DFT results

## CaMg₂Ir (#63)
r2SCAN meta-GGA results
formation energy from the elements: -0.37 eV/atom